Simulation summary

When Ba2SnTe3 in C2/c (at 3 GPa) is calculated with LDA, the volume is 35.2 Å³ per atom.
We ran MACE-MPA-0 (machine-learned potential) on KScSiSe2S2 in P21 and found that its volume is 25.9 Å³ per atom.
When CH7N3O3 in P21/c is calculated with rVV10, the volume is 8.3 Å³ per atom.
When MgTiPt4Ga2 in Amm2 is calculated with r2SCAN, the volume is 15.4 Å³ per atom.
When PtPd4Cu3 in Pmmm is calculated with HSE06, the volume is 14.0 Å³ per atom.
When tetragonal Mg3Pd4Al in No. 139 is calculated with SG4, the volume is 15.1 Å³ per atom.
When monoclinic HfVW2O10 in No. 8 is calculated with r2SCAN, the volume is 13.3 Å³ per atom.
When orthorhombic Pb2ZrSnO6 in No. 25 (biaxially strained by +1% in the (001) plane) is calculated with HSE06, the volume is 14.3 Å³ per atom.